Computed values

Task: estimate the BLYP result for V2TaMoO8 in Cmmm (-2.25% uniaxial strain along [100]).
Answer: electronic density of states near the Fermi level (within about 0.4 eV) 0.488 states/eV per atom, electron spin polarization in an energy window around E_F 81.25 % and highest spin moment of any atom 1.556 μ_B